Calculated properties

Within r²SCAN, Cd-substituted InAs (F-43m, 3.7% Cd occupancy on the In site, 6.6×10²⁰ cm⁻³) (host at its undoped r2SCAN+rVV10 lattice constants, with regularly spaced neutral dopants) (remark: not checked against measurements) is found to have a change from spin-orbit coupling in the Fermi level's depth in the band (undoped host with as many holes in rigid bands) of 0.097 eV. adsorbed MoNBr3 on β-phase Mo2N(001) with a mixed Mo–N termination was studied in rev-vdW-DF2 (remark: this method missed its lab check), where its formation energy (against Mo(s), HBr(g), NH3(g) and H2(g)) equals -5.42 eV. Within r2SCAN on r2SCAN+rVV10 geometries, a free-standing (111) slab of polar orthorhombic (Pca21) Hf0.5Zr0.5O2 with 5 cation layers (P ∥ c, alternating Hf/Zr planes, 4 H2O(ads)/45 Å² on each face) (remark: the same calculation in r2SCAN+rVV10 missed its lab check; includes the effect of the field from its faces' net charge) is found to have an energy change from the bare film (per H2O taken up, negative if favorable) of -1.157 eV. Within B2GP-PLYP-D3(BJ)//ωB97X-D3(BJ), the gas-phase dissociative electron attachment e⁻ + InMe2(SiMe3) → InMe(SiMe3) + CH3⁻ (remark: not checked against measurements) is found to have a thermochemical threshold energy at 0 K of 2.62 eV. Within r2SCAN-D4//ωB97X-D3(BJ), the gas-phase dissociative ionization e⁻ + SbClBr2 → SbBr2⁺ + Cl + 2 e⁻ (remark: not checked against measurements) is found to have a thermochemical threshold energy at 0 K of 11.41 eV. Within optB88-vdW//rev-vdW-DF2, AlI3(a) → AlI2(a) + I(a) on the Cu(111) facet (remark: the same calculation in rev-vdW-DF2 missed its lab check; it probably has a faster way to split) is found to have an activation barrier from the adsorbed reactant of 0.09 eV and an energy of the transition state relative to the gas-phase reactant of -2.25 eV. Within PBEsol ΔSCF on r2SCAN geometries, a Sc_Sn center in cassiterite (tin(IV) oxide) (charge -1, atom: Sn with 6 O at 2.04 to 2.08 Å, 3.2 Å from the defect) (remark: such values missed their lab check, which had only other elements) is found to have a core-level Sn 3d binding-energy shift (relative to the perfect crystal) of -0.46 eV. Within B2GP-PLYP-D3(BJ)//ωB97X-D3(BJ), electron-impact dissociative attachment of CF3CHFCHF2 gas forming CHF2CFCF3 and H⁻ (parent molecule: 1,1,1,2,3,3-hexafluoropropane) (remark: not checked against measurements) is found to have a thermochemical threshold energy at 0 K of 3.72 eV. Cl interstitial in amorphous In-Ga-Zn-O (In:Ga:Zn = 1:1:2) (relative to ½Cl2 with E_F at the conduction band minimum, for a site whose q = -1 configuration is chloride, Cl bridging Zn at 2.37 Å and In at 2.68 Å) was studied in DD-PBE0 (remark: a learned potential made the glass; not checked against measurements; one site in one model), where its formation energy (charge -1) equals -1.97 eV. Within PBEsol, the polar Pca2₁ phase of ZrO2 with 6.25 cat.% Y and compensating vacancies on 1.56% of O sites ((111) film, biaxial strain ε = -1%, one quasi-random cation arrangement in a Zr30Y2O63 cell) (remark: not checked against measurements) is found to have a calculated band gap (counting any defect levels) of 3.32 eV. Tetrakis(ethylmethylamido)hafnium adsorbed on a full inhibitor layer of bis(dimethylamino)dimethylsilane (bound by SiMe2(NMe2)2 → SiC4H12N* + C2H6N*; 1.3 per nm²), less one molecule per cell, on pristine W(110) (surface cell area 1.48 nm², p = 10 Pa) was studied in transition-state theory on optB88-vdW//r2SCAN+rVV10 (remark: not checked against measurements; with estimated vibrations), where its log10 of the equilibrium fractional coverage by the intact molecule, ignoring reactions (250 °C) equals -1.3. Within B2GP-PLYP-D3(BJ)//ωB97X-D3(BJ), the reaction RuClBr3(g) + e⁻ → RuBr3⁺(g) + Cl(g) + 2e⁻ (remark: not checked against measurements; a ground state's spin is unsure) is found to have a thermochemical threshold energy at 0 K of 11.65 eV. migration of atomic boron out toward the stepped (321) face of molybdenum (boron at 1.8 atoms/nm², resurfacing from the most favorable site at most 2.15 Å deep to the most favorable surface site) was studied in BEEF-vdW + harmonic transition-state theory on rescaled rev-vdW-DF2 geometries and vibrations (remark: not checked against measurements), where its log10 of the rate constant in s⁻¹ (200 °C) equals 2.0, its log10 of the rate constant in s⁻¹ (300 °C) equals 4.0 and its log10 of the rate constant in s⁻¹ (400 °C) equals 5.4. Within B3LYP-D4/C-PCM, the second activated complex formed as HBr splits the gallium–phosphorus bond of GaCl2(H2O)-PH2 (a cluster mimicking GaP) in aqueous solution (3 further explicit waters, etchant at 1 mol/L, its parts already together, a path on which the metal first binds the new group; at this point: Ga-Br forms) is found to have a Ga-P distance (bond to the leaving group) of 2.435 Å, a magnitude of the imaginary frequency of 36 cm-1, a Ga-Br distance (forming bond) of 2.716 Å and an angle between the forming bond and the bond to the leaving group of 80 degrees. the polar Pca2₁ phase of ZrO2 with 18.8 cat.% Dy and compensating vacancies on 4.69% of O sites (stress-free, one Zr26Dy6O61 SQS, monodomain, 1 = long axis, 3 = polarization direction with fluorite as the nonpolar reference) was studied in PBEsol (remark: not checked against measurements; the polar phase is strongly distorted; a more distorted form of the stress-free polar phase is lower), where its piezoelectric constant d33 equals -0.8 pm/V, its piezoelectric constant d31 equals 4.2 pm/V, its piezoelectric constant d32 equals -1.5 pm/V, its piezoelectric constant d15 equals 5.2 pm/V, its piezoelectric constant d24 equals 14.8 pm/V and its piezoelectric constant d33,f of a clamped film (along c) equals -0.30 pm/V. Within RPBE//rev-vdW-DF2, surface decomposition of HN(CH3)2* to CH3NHCH2* + H* on the Si termination of CoSi2(111) is found to have an activation barrier from the adsorbed reactant of 1.40 eV and an energy of the transition state relative to the gas-phase reactant of 0.94 eV.